{"compound": "AlCuSi2P4", "space_group": "I-4, no. 82", "system": "(110)-oriented surface", "method": "r2SCAN+rVV10", "remark": "may be polar", "surface energy [J/m²]": 1.23}
{"compound": "MoO3", "space_group": "P212121, no. 19", "system": "(001)-oriented surface", "method": "r2SCAN+U", "surface energy [J/m²]": 0.28}